Simulation summary

- H-type WSe2/MoSe2 heterobilayer with AbA/CbC stacking (bottom/top), site labels in bottom-up order, uppercase anions, strained to be commensurate, applied vertical displacement field given as D/ε0, D > 0 upward, clamped-ion approximation: rev-vdW-DF2 (remark: not checked against measurements) energy relative to AbA BaB stacking at -2 V/nm 24.95 meV per unit cell, energy relative to AbA BaB stacking at -1 V/nm 24.96 meV per unit cell, energy relative to AbA BaB stacking at -0.4 V/nm 24.96 meV per unit cell, energy relative to AbA BaB stacking at 0 V/nm 24.96 meV per unit cell, energy relative to AbA BaB stacking at 0.4 V/nm 24.95 meV per unit cell, energy relative to AbA BaB stacking at 1 V/nm 24.95 meV per unit cell